Formula & Symmetry & System & Theory & Remark & Result \\
\hline
trigonal KAgRuCl6 & P312, No. 149 & Se substituting for Cl, doped with 16.7% selenium & DFT (LDA) & - & net spin moment of the cell 1 μB; largest spin moment on one atom 0.517 μB \\
tetragonal HgSe & P42/mnm, No. 136 & Cu substituting for Hg, 1 of 16 replaced & hybrid DFT (HSE06) & doubtful & net spin moment of the cell 0.250 μB; largest spin moment on one atom 0.064 μB \\
trigonal BaInVF6 & P3m1, No. 156 & neutral Ba self-interstitial, supercell of 27 atoms & WC & - & net spin moment of the cell 8 μB; largest spin moment on one atom 2.416 μB \\
tetragonal Mg3BN3 & P4/mmm, No. 123 & C substituting for N (6-fold site), 1 of 24 replaced & DFT-PBEsol & - & net spin moment of the cell 1.074 μB; largest spin moment on one atom 0.404 μB \\
rock-salt SnSe & Fm-3m, No. 225 & Nb substituting for Sn, doped with 12.5% niobium & LAK & - & net spin moment of the cell 2.969 μB; largest spin moment on one atom 2.091 μB \\
AlB4P3As2 & R3m & Ge substituting for P (site 1 of 3), 1 in 12 & r2SCAN+D3(BJ) & doubtful: the moment doesn't fit the electron count, so bands are partly filled on this k-mesh & net spin moment of the cell 0.552 μB; largest spin moment on one atom 0.030 μB \\
tetragonal ordered Cd0.5Zn0.5SiAs2 & I-4, No. 82 & Au substituting for Zn, 1 of 8 replaced & hybrid DFT (HSE06) & doubtful & net spin moment of the cell 1 μB \\
monoclinic Ga7As3Sb4 & Cm, No. 8 & neutral Sb on the Ga site (site 4 of 7), supercell of 42 atoms & DFT (LDA) & doubtful & net spin moment of the cell 0.151 μB; largest spin moment on one atom 0.041 μB \\
rhombohedral InAlO3 & R3, No. 146 & Zn substituting for Al (site 2 of 2), 1 of 8 replaced & PBEsol+U & - & net spin moment of the cell 0.999 μB; largest spin moment on one atom 0.115 μB \\
tetragonal ordered Mg0.5Zn0.5S & P-4m2, No. 115 & Ga substituting for Mg, 1 of 8 replaced & DFT-PBEsol & - & net spin moment of the cell 0.926 μB; largest spin moment on one atom 0.225 μB \\
tetragonal VTiTaO6 & P42nm, No. 102 & neutral O self-interstitial, supercell of 36 atoms & r2SCAN+D3(BJ) & - & net spin moment of the cell 6 μB; largest spin moment on one atom 1.205 μB \\
delafossite YCuO2 & R-3m, No. 166 & Ta substituting for Y, 1 of 7 replaced & PBEsol+SOC & doubtful: the moment doesn't fit the electron count, so bands are partly filled on this k-mesh & net spin moment of the cell 0.858 μB; largest spin moment on one atom 0.488 μB; largest orbital moment on one atom, in size 0.009 μB \\
rhombohedral AgNi2IO6 & R3, No. 146 & neutral Ni on the Ag site, supercell of 40 atoms & DFT (r2SCAN) & doubtful & net spin moment of the cell 11 μB; largest spin moment on one atom 1.543 μB \\
orthorhombic ZnSiN2 & - & B substituting for Zn, 1 of 8 replaced & DFT-PBEsol & - & net spin moment of the cell 0.926 μB; largest spin moment on one atom 0.065 μB \\
rhombohedral In4Ga2AlP7 & R3m, No. 160 & neutral P vacancy (site 3 of 7), supercell of 42 atoms & r2SCAN+D3(BJ)-ATM & doubtful & net spin moment of the cell 0.107 μB; largest spin moment on one atom 0.018 μB \\
YVO4 & I41/amd & Pt substituting for Y, 1 in 6 & mBEEF & - & net spin moment of the cell 1 μB; largest spin moment on one atom 0.590 μB \\
AgMnBr3 & C2/m & neutral Ag vacancy, 30-atom cell & DFT (LDA) & - & net spin moment of the cell 29 μB; largest spin moment on one atom 4.668 μB \\
alpha-quartz SiO2 & P3221, No. 154 & Na substituting for Si, doped with 11.1% sodium & DFT (r2SCAN) & doubtful: the cells may differ in a second way, such as a distortion that only some of them made, so their differences needn't come from the stated change & net spin moment of the cell 1 μB; largest spin moment on one atom 0.404 μB \\
wurtzite-stannite Cu2CdSiS4 & - & Br substituting for S (site 2 of 3), 1 of 16 replaced & DFT (r2SCAN) & - & net spin moment of the cell 1 μB; largest spin moment on one atom 0.271 μB \\
orthorhombic K2LiAs & Cmcm, No. 63 & neutral K vacancy, supercell of 32 atoms & GAM & doubtful: the moment doesn't fit the electron count, so bands are partly filled on this k-mesh & net spin moment of the cell 0.765 μB; largest spin moment on one atom 0.136 μB \\
rhombohedral Ca3Pt2Ni7 & R-3m, No. 166 & neutral Ca vacancy (16-fold site), supercell of 36 atoms & DFT-PBEsol & doubtful & net spin moment of the cell 6.31 μB \\
monoclinic V2IrCoSi2 & Pm, No. 6 & neutral vanadium vacancy (site 1 of 8), supercell of 48 atoms & DFT-PBEsol & - & net spin moment of the cell 1 μB; largest spin moment on one atom 0.309 μB \\
tetragonal ordered Sn0.125Ge0.25Si0.625 & P-42m, No. 111 & Bi substituting for Sn, 1 of 4 replaced & DFT (r2SCAN) & doubtful: two programs disagree under PBEsol & net spin moment of the cell 0.406 μB \\
cubic HfVCo4 & F-43m, No. 216 & neutral vanadium vacancy, supercell of 24 atoms & DFT (r2SCAN) & doubtful & net spin moment of the cell 27.46 μB \\
orthorhombic Pt5Pd2Zn & Pbam, No. 55 & Mn substituting for Pt (site 3 of 3), doped with 5% manganese & DFT (r2SCAN) & doubtful & net spin moment of the cell 6.099 μB \\
triclinic ordered GaTe0.5Se0.375S0.125 & P1, No. 1 & Pb substituting for Ga (site 3 of 8), 1 of 16 replaced & r2SCAN0 & doubtful: a missing or small moment may come from starting with too little spin, or none & net spin moment of the cell 0.000 μB; largest spin moment on one atom 0.000 μB \\
Th2NAsO & P3m1 & neutral Th vacancy (next to 3 N and 1 O), 30-atom cell & DFT-PBEsol & doubtful & net spin moment of the cell 0.242 μB; largest spin moment on one atom 0.025 μB \\
rhombohedral MgIn2VO6 & R3, No. 146 & neutral In vacancy (site 2 of 2), supercell of 40 atoms & DFT (r2SCAN) & - & net spin moment of the cell 1 μB; largest spin moment on one atom 0.803 μB \\
orthorhombic ordered Sc0.25Al0.75N & Amm2, No. 38 & C substituting for N (next to 4 Al), 1 of 32 replaced & DFT (LDA) & - & net spin moment of the cell 1 μB; largest spin moment on one atom 0.571 μB \\
orthorhombic Mg2C3 & Pnnm, No. 58 & Mn substituting for Mg, 1 of 16 replaced & DFT-PBEsol & - & net spin moment of the cell 5 μB; largest spin moment on one atom 3.703 μB \\
tetragonal ScAgCr2O8 & I-4m2, No. 119 & neutral Cr vacancy (site 1 of 2), supercell of 36 atoms & TASK & - & net spin moment of the cell 4 μB; largest spin moment on one atom 0.821 μB \\
tetragonal K2NaIrCl6 & I4/m, No. 87 & S substituting for Cl (2-fold site), 1 of 18 replaced & DFT-PBEsol & - & net spin moment of the cell 1.001 μB; largest spin moment on one atom 0.321 μB \\